1. LiHfIrGe (space group F4̄3m), +1.5% shear strain between [001] and [110]: B3PW91 theoretical lowest direct band-gap energy E_dir 2.527 eV
2. RbLi₂ScAs₂ (space group P3̄m1), on the lattice of RbLi2ScSb2: LDA theoretical lowest direct band-gap energy E_dir 0.761 eV